- orthorhombic Re₂P in Pnma, No. 62, r2SCAN-relaxed structure, b < a < c: r2SCAN + Boltzmann transport with a constant mean free path (remark: this method missed its lab check) apparent carrier density from the size of the mean Hall coefficient at 295 K 7.37 ×10²² cm⁻³, Hall mobility at 295 K per nm of mean free path 0.650 cm²/(V s)
- H₂O on Al/Co-terminated CoAl(110): rev-vdW-DF2 (remark: this method missed its lab check) adsorption energy (negative if bound) -0.45 eV
- Ge-doped polar orthorhombic ZrO₂ (Pca2₁) with Ge on 6.25% of cation sites, (001) film with ε_xx = ε_yy = +2% in the film plane, one quasirandom Zr₃₀Ge₂O₆₄ supercell, monodomain, index 1 for the long axis, index 3 for the polarization direction relative to fluorite: PBEsol (remark: not checked against measurements) elastic constant C11 206 GPa, elastic constant C22 335 GPa, elastic constant C33 332 GPa, elastic constant C23 118 GPa, elastic constant C13 69 GPa, elastic constant C12 68 GPa
- pair of neutral Cr and Lu atoms in vacuum, lowest-energy electronic solution found, vs. two non-interacting atoms: scalar-relativistic PBE0 (remark: not checked against measurements) interaction energy (0.3 Å apart) 9452.1 eV, interaction energy (0.35 Å apart) 6279.5 eV, interaction energy (0.4 Å apart) 4256.1 eV, interaction energy (0.45 Å apart) 2946.4 eV, interaction energy (0.5 Å apart) 2093.5 eV, interaction energy (0.6 Å apart) 1126.3 eV